Si2N2O [Cmc21] by r²SCAN => calculated bandgap 5.7 eV
ordered AlAs0.4Sb0.6 [I-4m2, tetragonal] by GGA-PBEsol => cell volume per atom 27 Å³/atom
HfSn3Se8 [Cmmm, orthorhombic] by MACE-MPA-0 (machine-learned potential) (remark: without LO-TO splitting) => highest-frequency Γ mode without LO–TO splitting 168 cm-1
PdSe2 [Pa-3] by PET-MAD-S 1.6 (machine-learned potential) => heat of formation -0.3 eV per atom
Ga2AlN3 [Cm], +1.5% uniaxial strain along [100] by GGA-PBEsol => cell volume per atom 11 Å³/atom
Al4NSb3 [P-4m2, tetragonal] by GGA-PBEsol => ρ 4.451 g/cm^3, nearest-neighbor distance averaged over all atoms 2.417 Å, unit-cell parameter a 4.057 Å, c lattice constant 11.04 Å, Al-site bond distance averaged over the first neighbor shell 2.440 Å
CuBiO2 [P4mm, tetragonal] by GGA-PBEsol => unit-cell parameter a 4.020 Å, c lattice constant 3.459 Å, ρ 9.045 g/cm^3, nearest-neighbor distance averaged over all atoms 2.104 Å
Sr2N (strontium subnitride) [R-3m, rhombohedral], using the Ca2N cell parameters by rSCAN => D(E) averaged from about 0.2 eV below to about 0.2 eV above E_F 0.328 states/eV per atom, Fermi velocity averaged over the Fermi surface 4.496 10⁵ m/s